Simulation summary

formula, space group, case, method, remark, result
trigonal ordered WS₀.₅Te₁.₅, P-3m1, "substitutional tantalum on the tungsten site (next to 6 Te), site fraction 1/12", HSE06, doubtful, net spin moment of the cell 0.500 μB; largest spin moment on one atom 0.056 μB
high-pressure clinoenstatite (magnesium metasilicate), -, "substitutional silver on the silicon site, site fraction 1/8", r²SCAN+rVV10, -, net spin moment of the cell 1 μB; largest spin moment on one atom 0.641 μB
monoclinic ZnN₂H₄Te, P2₁, "neutral vacancy on the hydrogen sublattice (site 1 of 4), 32-atom supercell", r²SCAN+D3(BJ)-ATM, -, net spin moment of the cell 1 μB
monoclinic CsH₆AsC₂Se₂, C2/c, "neutral vacancy on the arsenic sublattice, 48-atom supercell", MS1, -, net spin moment of the cell 1 μB; largest spin moment on one atom 0.289 μB
triclinic InGa₃TeSe₃, P1, "substitutional arsenic on the selenium site (site 6 of 6), site fraction 1/12", rVV10, "doubtful: the moment doesn't fit the electron count, so bands are partly filled on this k-mesh", net spin moment of the cell 0.512 μB; largest spin moment on one atom 0.048 μB
wurtzite-stannite Cu₂CdSiS₄, -, "substitutional arsenic on the sulfur site (site 1 of 3), site fraction 1/16", LDA, doubtful, net spin moment of the cell 0.246 μB; largest spin moment on one atom 0.036 μB
rhombohedral Ba₄NiO₆, R-3c, "neutral vacancy on the nickel sublattice, 44-atom supercell", r²SCAN+rVV10, -, net spin moment of the cell 4 μB; largest spin moment on one atom 0.198 μB
tetragonal SrCaMo₂O₈, I-4m2, "neutral interstitial strontium, 36-atom supercell", LDA, -, net spin moment of the cell 0.000 μB; largest spin moment on one atom 0.000 μB